Calculated properties

Compound	Symmetry	System	Theory	Remark	Result
K2Na2SeTe	#99	-	DFT-PBEsol	doubtful	hole mass (harmonic mean over directions) 0.724 m_e
Nb3WO8 (niobium tungsten oxide)	#221	+0.8% uniaxial deformation along [111]	DFT-r2SCAN	-	volume 10 Å³/atom
Y3H3I2ClBr3	#8	-	rVV10	without LO-TO splitting	top optical phonon 1107 cm-1
ScZrNi2	Cmmm	-	DFT-HSE06	-	computed band gap 0.0 eV